DFT results

Q: What does RPBE//r2SCAN+rVV10 give for the reaction O-H* + Zr(NMe2)4 → O-Zr(NMe2)3* + HNMe2 (with further changes of bonds; Zr(NMe2)4 = tetrakis(dimethylamido)zirconium) on TiN(111) surface with a full O monolayer at bulk-continuation N sites, one in three O present as O-H (0.93 nm² cell) (remark: not checked against measurements; other bonds change too; the gaseous product is hardly bound there)?
A: The adsorbed-product state energy with respect to the isolated reactants is 0.02 eV.